Calculated properties

loss of O⁺ from gas-phase SeO2(OH)⁺ leaving neutral SeO(OH) / ωB97M-V//ωB97X-D3(BJ) (remark: not checked against measurements) / ΔE of dissociation at 0 K: 5.79 eV
gas-phase dissociation n-C3F7OCF=CF2⁻ → CF3CFCF2OCFCF2⁻ (rearranged) + F, parent molecule: perfluoro(propyl vinyl ether) / ωB97M-V//ωB97X-D3(BJ) (remark: not checked against measurements) / ΔE of dissociation at 0 K: 1.77 eV
the gas-phase dissociation TiCl3(NHMe)⁻ → TiCl3⁻ + NHMe / ωB97M-V//ωB97X-D3(BJ) (remark: not checked against measurements; unsure, as CCSD(T) disagrees) / ΔE of dissociation at 0 K: 3.23 eV
fragmentation of gas-phase MoH(CO)3⁺ to CO⁺ and neutral MoH(CO)2 / ωB97M-V//ωB97X-D3(BJ) (remark: not checked against measurements) / ΔE of dissociation at 0 K: 8.49 eV
gas-phase reaction BaCl2⁻ → BaCl + Cl⁻ / ωB97M-V//ωB97X-D3(BJ) (remark: not checked against measurements) / ΔE of dissociation at 0 K: 2.35 eV
GeCl(PH3)⁺ formation from gaseous GeCl2(PH3)⁺ by neutral loss of Cl / ωB97M-V//ωB97X-D3(BJ) (remark: not checked against measurements) / ΔE of dissociation at 0 K: 1.84 eV
gas-phase dissociation HCOOMe⁺ → OCH3 + HCO⁺, parent molecule: methyl formate / ωB97M-V//ωB97X-D3(BJ) (remark: not checked against measurements) / ΔE of dissociation at 0 K: 1.75 eV
gas-phase dissociation Zr(OiPr)4⁻ → Zr(OiPr)3 + OiPr⁻ / ωB97M-V//ωB97X-D3(BJ) (remark: not checked against measurements; the ion is at best metastable) / ΔE of dissociation at 0 K: 2.79 eV
gas-phase reaction SF4Cl⁻ → SF3Cl⁻ + F / ωB97M-V//ωB97X-D3(BJ) (remark: not checked against measurements) / ΔE of dissociation at 0 K: 3.97 eV
gas-phase reaction FeH2(CO)⁻ → FeH(CO)⁻ + H / ωB97M-V//ωB97X-D3(BJ) (remark: not checked against measurements; spin-contaminated) / ΔE of dissociation at 0 K: 2.75 eV
PO⁺ formation from gaseous POCl⁺ by neutral loss of Cl / ωB97M-V//ωB97X-D3(BJ) (remark: not checked against measurements) / ΔE of dissociation at 0 K: 1.08 eV
gas-phase dissociation TeHPh⁺ → TePh + H⁺ / ωB97M-V//ωB97X-D3(BJ) (remark: not checked against measurements) / ΔE of dissociation at 0 K: 8.16 eV
gas-phase dissociation BiMe⁻ → Bi⁻ + CH3 / ωB97M-V//ωB97X-D3(BJ) (remark: not checked against measurements) / ΔE of dissociation at 0 K: 1.75 eV
gas-phase dissociation B(OEt)3⁺ → B(OEt)2⁺ + OEt / ωB97M-V//ωB97X-D3(BJ) (remark: not checked against measurements; a structure keeps a stray imaginary mode) / ΔE of dissociation at 0 K: 1.72 eV
gas-phase dissociation tBuCl⁺ → tBu + Cl⁺, parent molecule: tert-butyl chloride / ωB97M-V//ωB97X-D3(BJ) (remark: not checked against measurements; the ion is at best metastable) / ΔE of dissociation at 0 K: 6.28 eV
gas-phase reaction SiH2(PH3)⁻ → SiH(PH3) + H⁻ / ωB97M-V//ωB97X-D3(BJ) (remark: not checked against measurements) / ΔE of dissociation at 0 K: 2.53 eV
loss of O⁺ from gas-phase TeOBr2⁺ leaving neutral TeBr2 / ωB97M-V//ωB97X-D3(BJ) (remark: not checked against measurements) / ΔE of dissociation at 0 K: 7.29 eV
gas-phase fragmentation of precursor ion SiCl2(PH3)⁺ to product ion SiCl2⁺ and neutral PH3 / ωB97M-V//ωB97X-D3(BJ) (remark: not checked against measurements) / ΔE of dissociation at 0 K: 1.94 eV
Al(OH)2⁺ formation from gaseous AlCl(OH)2⁺ by neutral loss of Cl / ωB97M-V//ωB97X-D3(BJ) (remark: not checked against measurements; a structure keeps a stray imaginary mode) / ΔE of dissociation at 0 K: 1.23 eV
gas-phase dissociation TeMe(SiH3)⁻ (in loosely held pieces) → Te(SiH3)⁻ + CH3 / ωB97M-V//ωB97X-D3(BJ) (remark: not checked against measurements) / ΔE of dissociation at 0 K: 0.05 eV
PCl(NCO)⁺ formation from gaseous PCl2(NCO)⁺ by neutral loss of Cl / ωB97M-V//ωB97X-D3(BJ) (remark: not checked against measurements) / ΔE of dissociation at 0 K: 1.88 eV
the gas-phase dissociation Mo(NtBu)2Cl⁺ → Mo(NtBu)2⁺ + Cl / ωB97M-V//ωB97X-D3(BJ) (remark: not checked against measurements) / ΔE of dissociation at 0 K: 3.62 eV
gas-phase fragmentation of precursor ion ZnCl2(OH2)⁺ to product ion ZnCl2⁺ and neutral H2O / ωB97M-V//ωB97X-D3(BJ) (remark: not checked against measurements) / ΔE of dissociation at 0 K: 1.88 eV
gas-phase dissociation SnCl2(NMe2)⁺ → SnCl2⁺ + NMe2 / ωB97M-V//ωB97X-D3(BJ) (remark: not checked against measurements) / ΔE of dissociation at 0 K: 2.98 eV
gas-phase reaction OCH2CF3⁻ → CF3CH2 + O⁻, parent molecule: 2,2,2-trifluoroethoxyl radical / ωB97M-V//ωB97X-D3(BJ) (remark: not checked against measurements) / ΔE of dissociation at 0 K: 4.94 eV
the gas-phase dissociation ReO3(NH2)⁺ → ReO2(NH2)⁺ + O / ωB97M-V//ωB97X-D3(BJ) (remark: not checked against measurements) / ΔE of dissociation at 0 K: 3.78 eV
the gas-phase dissociation AlH(NEt2)⁺ → AlH + NEt2⁺ (rearranged) / ωB97M-V//ωB97X-D3(BJ) (remark: not checked against measurements) / ΔE of dissociation at 0 K: 1.42 eV
loss of Cl⁺ from gas-phase MgCl(SH)⁺ leaving neutral Mg(SH) / ωB97M-V//ωB97X-D3(BJ) (remark: not checked against measurements) / ΔE of dissociation at 0 K: 8.19 eV
gas-phase dissociation SiH(NEt2)2⁺ → SiH(NEt2)⁺ + NEt2 / ωB97M-V//ωB97X-D3(BJ) (remark: not checked against measurements) / ΔE of dissociation at 0 K: 4.80 eV
gas-phase dissociation SiMe2(NC4H8)⁻ → SiMe2⁻ + NC4H8, ligand: pyrrolidino / ωB97M-V//ωB97X-D3(BJ) (remark: not checked against measurements) / ΔE of dissociation at 0 K: 3.35 eV
gas-phase dissociation Ir(hfac)(C2H4)2⁺ → Ir(C2H4)2⁺ + hfac, hfac: hexafluoroacetylacetonato / ωB97M-V//ωB97X-D3(BJ) (remark: not checked against measurements; a ground state's spin is unsure) / ΔE of dissociation at 0 K: 3.94 eV
gas-phase dissociation CHCl=CHCl⁻ (much stretched) → CHCl⁻ + CHCl, parent molecule: (Z)-1,2-dichloroethylene / ωB97M-V//ωB97X-D3(BJ) (remark: not checked against measurements; a ground state's spin is unsure) / ΔE of dissociation at 0 K: 5.36 eV